Computed values

1. monoclinic HfTl2Se3 (P2_1/m), vanadium incorporated on the hafnium sublattice, in the growth that favours it most: r2SCAN+rVV10 with HSE06 band edges (remark: further charges may be stable) E_f(q = -1, EF = E_VBM) 0.55 eV, E_f(q = -2, EF = E_VBM) 0.98 eV
2. monoclinic SnInPt2Ba (1 0 0) (P2_1/m), Sn termination above Pt: DFT (r2SCAN) work function φ 3.62 eV
3. ordered inverse spinel Ga2MgO4 (1 1 0) (P4_122), half a plane of Ga termination above MgGaO4 and Ga: DFT (r2SCAN) calculated band gap at the surface 3.02 eV
4. orthorhombic Ni3Ta2S8 (1 1 0) (Pbam), Ni termination above S, S and Ta, from the bulk band edges: DFT (r2SCAN) IP 5.72 eV
5. triclinic MoLuO4Br (0 0 1) (P-1), O termination above Br and Mo, from the bulk band edges: DFT (r2SCAN) EA 6.05 eV
6. KCr(SO4)2 (P-3), neutral K vacancy, K-rich: r2SCAN+U change in net magnetisation -1 μ_B
7. In2TeO6 (P321), Sb on Te's site, site 1a at 0 0 0: r2SCAN with HSE06 band edges (remark: further charges may be stable) photoluminescence linewidth at 300 K for recombination of a conduction-band electron with the defect in charge state 0 0.61 eV
8. Ag2Al2TeS3 (C2), Te on Al's site: r2SCAN with HSE06 band edges E_ZPL (electron capture, initial charge +1) 1.46 eV, reorganisation energy λ for electron capture by a centre of charge +1 0.49 eV, mean phonon energy ħω for electron capture at q = +1 22 meV, lower limit on the Huang–Rhys factor for electron capture by a center of charge +1 21.7, classical energy barrier to non-radiative electron capture by the defect in charge state +1 0.49 eV, photoluminescence peak energy for radiative recombination of a conduction-band electron with the defect in charge state +1 0.98 eV
9. CdZnSe2 (R3m), neutral Se vacancy, site 3a at 0 0 0.62, Se-rich: r2SCAN+rVV10 ΔEf 2.18 eV
10. tetragonal CoLa2BaS5 (1 0 1) (I4/mcm), half a plane of S termination above La: DFT (r2SCAN) calculated band gap at the surface 0.83 eV
11. monoclinic ZnLu2O4 (0 0 1) (C2/m), O termination above Lu, from the bulk band edges: hybrid DFT (HSE06) IP 7.14 eV
12. Bi3SbTe6 (P21/m), (10-2) surface, ending in Te over Te and SbTe2, from the bulk band edges: r2SCAN+rVV10 IP 5.14 eV
13. nordenskiöldine (CaSnB2O6), calcium-on-tin antisite: r2SCAN with HSE06 band edges (remark: further charges may be stable) photoluminescence linewidth at 300 K for recombination of a conduction-band electron with the defect in charge state -1 0.82 eV
14. beta-Si3N4 (P6_3/m), complex of germanium incorporated on the silicon sublattice and boron incorporated on the silicon sublattice: PBE0 (remark: some electrons of B_Si–Ge_Si(-3) may be the host's own) pairing energy (B_Si⁻ + Ge_Si²⁻ ⇌ (B_Si-Ge_Si)³⁻, positive if bound) -0.75 eV
15. RbF, Schottky pair, rock-salt: DFT (r2SCAN) formation energy for well-separated, fully charged defects 2.19 eV
16. Ac2SnI2 (R-3m): r2SCAN+rVV10 area-normalized exfoliation energy 10.9 meV/Å², per-atom exfoliation energy 44 meV atom⁻¹, IE (monolayer) 4.59 eV